DFT results

pristine W(110), reaction AlMe2(OiPr) → AlC4H10O* + CH3* (AlMe2(OiPr) = isopropoxodimethylaluminium) at a full inhibitor layer of butanethiol (bound by BuSH → C4H9* + S* + ½ H2; 2.7 per nm²), 1.48 nm² cell
functional: r2SCAN+rVV10
remark: not checked against measurements; the inhibitors move aside, over an unknown barrier; the top may be a constrained point on the way into the layer
E_TS relative to the separated reactants: -0.11 eV
inhibitor-induced shift in transition-state energy (inhibited minus uninhibited surface, each at its best site): 2.87 eV

bare Ru(0001), reaction Ti(NMe2)4 → C8H23N4Ti* + H* (by C-H scission; Ti(NMe2)4 = tetrakis(dimethylamido)titanium) at a full inhibitor layer of acetic acid (bound by AcOH → C2H3O2* + ½ H2; 7.6 per nm²), less one molecule per cell,, 1.57 nm² cell
functional: optB88-vdW//r2SCAN+rVV10
remark: not checked against measurements
E_TS relative to the separated reactants: 0.63 eV
activation barrier from the adsorbed state: 1.39 eV
inhibitor-induced shift in transition-state energy (inhibited minus uninhibited surface, each at its best site): 3.17 eV

a-Al2O3 (7.2 OH/nm²), reaction O-H* + MoCl5 → O-MoCl4* + HCl at a full inhibitor layer of 1,3-diisopropylimidazol-2-ylidene (bound by IiPr → IiPr*; 0.9 per nm²), 1.11 nm² cell
functional: optB88-vdW//r2SCAN+rVV10
remark: not checked against measurements; one patch of a glass that a learned potential made; the slab has a lower form
E_TS relative to the separated reactants: -1.65 eV
activation barrier from the adsorbed state: 0.55 eV
inhibitor-induced shift in transition-state energy (inhibited minus uninhibited surface, each at its best site): -0.42 eV
adsorbed-product state energy with respect to the isolated reactants: -2.53 eV
overall energy change of reaction from isolated reactants to isolated products: -2.08 eV

a-SiO2 (4.1 OH/nm²), reaction O-H* + RuO4 → O-RuO3(OH)* at a full inhibitor layer of HCOOH (bound by HCOOH + OH* → CHO2* + H2O; 4.1 per nm²), less one molecule per cell,, 1.45 nm² cell
functional: HSE06-D3(BJ)//r2SCAN+rVV10
remark: not checked against measurements; one patch of a glass that a learned potential made; the slab has a lower form
E_TS relative to the separated reactants: 1.26 eV
activation barrier from the adsorbed state: 1.96 eV
inhibitor-induced shift in transition-state energy (inhibited minus uninhibited surface, each at its best site): 0.45 eV

bare (100) face of TiN, reaction Ru(EtCp)(dmpd) → Ru(EtCp)* + dmpd* (Ru(EtCp)(dmpd) = (2,4-dimethylpentadienyl)(ethylcyclopentadienyl)ruthenium) at a full inhibitor layer of acetic acid (bound by AcOH → C2H3O2* + ½ H2; 5.6 per nm²), less one molecule per cell,, 1.78 nm² cell
functional: r2SCAN+rVV10
remark: not checked against measurements; from a constrained structure, not a true saddle
E_TS relative to the separated reactants: 2.08 eV
activation barrier from the adsorbed state: 3.36 eV
inhibitor-induced shift in transition-state energy (inhibited minus uninhibited surface, each at its best site): 2.00 eV

a-HfO2 (6.7 OH/nm²), reaction O-H* + MoO2Cl2 → O-MoO2Cl* + HCl at a full inhibitor layer of butylphosphonic acid (bound by BuPO3H2 + OH* → PC4H10O3* + H2O; 3.3 per nm²), 1.19 nm² cell
functional: ωB97M-V//r2SCAN+rVV10
remark: not checked against measurements; one patch of a glass that a learned potential made
E_TS relative to the separated reactants: -0.01 eV
activation barrier from the adsorbed state: 0.83 eV
inhibitor-induced shift in transition-state energy (inhibited minus uninhibited surface, each at its best site): 1.08 eV
adsorbed-product state energy with respect to the isolated reactants: -0.12 eV
overall energy change of reaction from isolated reactants to isolated products: -0.02 eV

amorphous Si3N4 surface with 4.3 NH2 nm⁻² and 4.3 NH nm⁻², reaction N-H* + MoO2Cl2 → N-MoO2Cl* + HCl at a full inhibitor layer of phenol (bound by phenol → C6H5O* + H*; 1.7 per nm²), 1.16 nm² cell
functional: r2SCAN+rVV10
remark: not checked against measurements; its edge-sharing tetrahedra may be unusually reactive; one patch of a glass that a learned potential made; the slab has a lower form
E_TS relative to the separated reactants: -0.10 eV
activation barrier from the adsorbed state: 1.25 eV
adsorbed-product state energy with respect to the isolated reactants: -0.40 eV
overall energy change of reaction from isolated reactants to isolated products: 0.07 eV